Simulation summary

- amorphous Si–Y–O–N (32.3 at.% Si, 8.6 at.% Y, 22.5 at.% O and 36.7 at.% N): r2SCAN with HSE06's shift (remark: a learned potential made the glass) calculated Tauc-plot optical bandgap 4.31 eV, refractive index (633 nm) 1.948
- amorphous Hf54Sc25La21 oxide: r2SCAN with HSE06's shift (remark: a learned potential made the glass) calculated Tauc-plot optical bandgap 5.46 eV, refractive index (633 nm) 2.087
- amorphous Al–B–Si–O–N (19.7 at.% Al, 17.1 at.% B, 7 at.% Si, 30.4 at.% O and 25.9 at.% N): r2SCAN with HSE06's shift (remark: a learned potential made the glass) calculated Tauc-plot optical bandgap 5.04 eV, refractive index (633 nm) 1.790
- amorphous Al–O–N (45.1 at.% Al, 29.7 at.% O and 25.3 at.% N): r2SCAN with HSE06's shift (remark: a learned potential made the glass) calculated Tauc-plot optical bandgap 4.18 eV, refractive index (633 nm) 1.875